DFT results

| crystal | space group | system | theory | remark | result | expt. |
|---|---|---|---|---|---|---|
| LiNiO2 | I41/amd | Ge substituting for Ni, 25% Ge | DFT (PBE) | - | lattice constant a 4.043 Å; lattice constant c 8.435 Å; mean distance from the doped site to its 6 nearest neighbours 1.935 Å; change in volume per atom 3.007 % | - |
| B1 BaO | - | (110) face, 7.9 Å thick film | HSE06@PBE | - | calculated smallest direct gap 3.053 eV | bulk BaO (NaCl type, Fm-3m): smallest direct gap = 3.98 eV (single crystal, 2 K, direct gap at X point) |
| SnMg2Li | Cm | (010) face, 6.7 Å thick film | DFT (PBE) | - | work function 4.0 eV | - |
| GeSb2Se4 | R3m | - | hybrid DFT (HSE06) | doubtful: the step to a band edge, which was taken from another method's bands, may not hold here | calculated band gap 0.3 eV | - |
| CuTi | P4/mmm | (110) face, 3.7 Å thick film | DFT (PBEsol) | doubtful: it includes the strain energy of another functional's geometry | surface energy 1.9 J/m2 | - |
| SnHf | - | (11-20)-cut slab, roughly 8 Å in thickness, outermost Hf sites occupied by Rh | DFT (PBEsol) | - | work function 4.3 eV | - |
| TlGaSe2 | I4/mcm | (100) surface, 15.6 Å film | DFT (LDA) | - | ionization energy 5.6 eV | - |
| GeBi2Te4 | R3m | 2D slab, 2-layer stack | rVV10 | - | mean distance to the nearest neighbour 3.076 Å; height between the outermost atoms 25.74 Å; mean spacing of the layers 14.28 Å | - |